Calculated properties

With r2SCAN meta-GGA, we obtain for the oxygen–aluminum complex (O_i–Al_Ge) in Ge (at the measured lattice, charge -1, Cs symmetry, atom: the defect's Al, with 1 O and 3 Ge as neighbours) a maximum eigenvalue of the atom's 3×3 on-site Hessian block (all other atoms frozen) of 28.5 eV/Å², an on-site force constant along the intermediate principal axis (all other atoms fixed) of 11.9 eV/Å² and a lowest eigenvalue of the single-atom Hessian (all other atoms frozen) of 11.9 eV/Å².

Calculations on the hydrogen–oxygen complex (H_i–O_C) in beta-SiC (3C polytype, charge +1, C2v symmetry, atom: the defect's H, with 2 Si and 1 O as neighbours) with r2SCAN meta-GGA yield a maximum eigenvalue of the atom's 3×3 on-site Hessian block (all other atoms frozen) of 12.3 eV/Å², an on-site force constant along the intermediate principal axis (all other atoms fixed) of 5.22 eV/Å², a lowest eigenvalue of the single-atom Hessian (all other atoms frozen) of 3.36 eV/Å² and an EZP(H) − EZP(D) in the harmonic approximation of 71 meV.